Computed values

compound & case & theory & remark & ΔE‡ for 10 Å migration from the lowest-energy site [eV] \\
\hline
magnesium interstitial in hydrogenated SiCN glass, 21 at.% hydrogen & q = 0, cell-to-cell mean & r²SCAN+rVV10 on r²SCAN geometries & not checked against measurements; the glass is a bond-switching model; the guest binds to a flaw of the glass in some cells; a lower path may be missing; the glass settles at the lowest site, which raises the barrier & 2.70 \\
additional rhodium atom in the amorphous GeO₂ matrix & q = 0, cell-to-cell mean & PBEsol on r²SCAN geometries & not checked against measurements; a learned potential made the glass & 1.79 \\
additional molybdenum atom in the amorphous Ge₂As₃Se₅ matrix & q = +1, cell-to-cell mean & PBEsol on r²SCAN geometries & not checked against measurements; a learned potential made the glass; an electronic state is unsure; the guest binds to a flaw of the glass in some cells & 1.67 \\
additional iridium atom in the amorphous Y₂O₃ matrix & q = +1, cell-to-cell mean & HSE06 on r²SCAN geometries & not checked against measurements; a learned potential made the glass; a lower path may be missing & 4.01 \\
additional lithium atom in the amorphous GeS₂ matrix & q = 0, cell-to-cell mean & HSE06 on r²SCAN geometries & not checked against measurements; a learned potential made the glass; charge or spin leaves the guest in some cells; the guest binds to a flaw of the glass in some cells; the glass settles at the lowest site, which raises the barrier & 0.61 \\
additional lithium atom in the amorphous HfSiO₄ matrix & q = +1, cell-to-cell mean & DD-PBE0 on r²SCAN geometries & not checked against measurements; a learned potential made the glass & 0.97 \\
an extra Au atom in hydrogenated amorphous silicon carbonitride (SiCN:H) with 39% H & charge 0, mean over cells & DD-PBE0 on r²SCAN geometries & not checked against measurements; the glass is a bond-switching model; a lower path may be missing; charge or spin leaves the guest in some cells & 1.36 \\
interstitial metal atom, Ag, in a-SiN:H with hydrogen concentration of 20 at.% & q = +1, cell-to-cell mean & r2SCAN & not checked against measurements; the glass is a bond-switching model; the guest binds to a flaw of the glass in some cells & 1.12 \\
interstitial Mg in a-SiOₓ with stoichiometry parameter x = 1.75 & q = 0, cell-to-cell mean & r2SCAN & not checked against measurements; the glass is a bond-switching model; an electronic state is unsure & 2.76 \\
an extra W atom in hydrogenated amorphous carbon (a-C:H) with 36% H & charge 0, mean over cells & DD-PBE0 on r²SCAN geometries & not checked against measurements; the glass is a bond-switching model; an electronic state is unsure; a lower path may be missing; the glass settles at the lowest site, which raises the barrier & 4.82 \\
an extra Ir atom in amorphous Al2SiO5 & charge +1, mean over cells & DD-PBE0 on r²SCAN geometries & not checked against measurements; a learned potential made the glass; a saddle is unconfirmed & 2.62 \\
an extra Mo atom in amorphous Al3O3N & charge +2, mean over cells & PBEsol on r²SCAN geometries & not checked against measurements; a learned potential made the glass; a lower path may be missing & 3.39 \\